Calculations on tBuNH2 adsorbed on Si(100)-(2×1), with one H on each dimer atom (associative (non-dissociative) adsorption at 0.85 nm⁻²) with r2SCAN+rVV10 (remark: not checked against measurements) yield an E_ads (negative for stable adsorption) of -0.32 eV.

With rev-vdW-DF2 on r2SCAN+rVV10 geometries, we obtain for the reaction Si-O + NH3 → Si-NH2 + H-O of one molecule with one Si-O bond in amorphous SiOCN containing 11 atomic percent hydrogen (modeled as Si₄₀O₄₀N₁₈C₁₀H₁₄) (at one 1.68 Å bond picked for a low transition state, with the attacked Si bonded to 2 O, 1 N and 1 C, and the leaving O to 2 Si at an angle of 153° to the bond) (remark: barely checked against measurements; the glass is a bond-switching model; other bonds change too; probably about 0.2 eV too low, to judge by coupled cluster on molecules; the highest of 2 saddles; includes the molecule's move from another atom, where it may react more easily) a transition-state energy above the molecule's lowest state beside the bond of 0.93 eV.